Calculated properties

## hcp Ag (P63/mmc), Hf substituting for Ag, 1 in 36
MACE-MPA-0 (machine-learned potential) results
ΔE_sub: 0.3 eV

## ruthenium, substitutional Mn impurity (Mn(Ru)), substitution level 1/36
DFT-PBEsol results
ΔE_sub: 0.0 eV

## Zn3Cu2Pt (No. 164), Zn-site Mg (Mg(Zn)) (next to 7 Cu, 1 Pt and 6 Zn), substitution level 1/18
DFT-PBEsol results
ΔE_sub: -0.1 eV

## ThSi2-type YSi2 (I41/amd), Ti substituting for Y, 1 in 10
DFT-HSE06 results
ΔE_sub: 2.0 eV

## InAgY4 (No. 123), Ag-site Cu (Cu(Ag)), substitution level 1/4
PET-OMat-S (machine-learned potential) results
ΔE_sub: 0.3 eV

## BiCaO2I (No. 63), O-site F (F(O)), substitution level 1/12
DFT (LDA) results
remark: doubtful: it includes the strain energy of another functional's geometry
ΔE_sub: 0.3 eV

## Sn3Ge5Si4 (No. 8), Sn-site Sb (Sb(Sn)) (next to 3 Ge and 1 Sn), substitution level 1/9
TPSS results
remark: doubtful: it includes the strain energy of another functional's geometry
ΔE_sub: 0.3 eV

## Zn11HfMg (No. 2), Zn-site Ag (Ag(Zn)) (site 5 of 7), substitution level 1/22
DFT-HSE06 results
ΔE_sub: 0.0 eV

## Ni2Y5Te (No. 69), Te-site I (I(Te)), substitution level 1/4
SevenNet-0 (machine-learned potential) results
ΔE_sub: 1.1 eV

## Zr5P2Se4 (No. 12), Zr-site Pb (Pb(Zr)) (site 1 of 3), substitution level 1/15
r2SCAN+SOC results
remark: doubtful: it includes the strain energy of another functional's geometry
ΔE_sub: 3.5 eV

## Al2GaZr (No. 123), Zr-site Hf (Hf(Zr)), substitution level 1/8
DFT-r2SCAN results
ΔE_sub: 0.4 eV

## Al2InC (No. 194), In-site Ga (Ga(In)), substitution level 1/8
SOGGA results
remark: doubtful: it includes the strain energy of another functional's geometry
ΔE_sub: -0.1 eV

## tetragonal magnesium orthotitanate, Ti-site Mn (Mn(Ti)), substitution level 1/4
DFT-HSE06 results
ΔE_sub: 4.7 eV

## AlMoNbC (No. 186), Mo-site Ti (Ti(Mo)), substitution level 1/8
DFT-r2SCAN results
ΔE_sub: -1.6 eV

## NiNbP2 (P63/mmc), W substituting for Nb, 1 in 8
DFT-r2SCAN results
ΔE_sub: 1.1 eV

## Pd4TiHf2As4 (No. 6), As-site Te (Te(As)) (next to 2 Hf, 4 Pd and 1 Ti), substitution level 1/16
SCAN+rVV10 results
ΔE_sub: 0.5 eV

## cubic double perovskite strontium aluminum tantalate, Ta-site Mn (Mn(Ta)), substitution level 1/4
DFT-r2SCAN results
ΔE_sub: 6.4 eV

## copper(I) tetracyanoborate (No. 215), C-site Cl (Cl(C)), substitution level 1/16
SCAN+rVV10 results
remark: doubtful: it includes the strain energy of another functional's geometry
ΔE_sub: 2.4 eV

## titanium dioxide (No. 152), O-site Cl (Cl(O)), substitution level 1/18
MACE-MPA-0+D3(BJ) (machine-learned potential) results
ΔE_sub: 2.3 eV

## SrMg2Rh2 (I4/mmm), Pb substituting for Mg, 1 in 10
DFT-r2SCAN results
ΔE_sub: -0.5 eV

## Sc2CoGa (P4/mmm), Al substituting for Co, 1 in 8
r2SCAN+rVV10 results
remark: doubtful: it includes the strain energy of another functional's geometry
ΔE_sub: -0.2 eV

## orthorhombic CuSrO2, O-site F (F(O)) (3-fold site), substitution level 1/16
DFT-HSE06 results
remark: doubtful: it includes the strain energy of another functional's geometry
ΔE_sub: -1.0 eV

## ZrTaC2 (R-3m), Hf substituting for Zr, 1 in 8
DFT (LDA) results
remark: doubtful: it includes the strain energy of another functional's geometry
ΔE_sub: -0.2 eV

## In2RuY6 (No. 157), In-site Ge (Ge(In)), substitution level 1/6
DFT-PBEsol results
ΔE_sub: -1.0 eV